Simulation summary

Compound & Symmetry & Theory & DOS at the Fermi level [per eV per atom] \\
\hline
Sc$_{2}$HfP$_{3}$ & C2/m & r2SCAN & 0.25 \\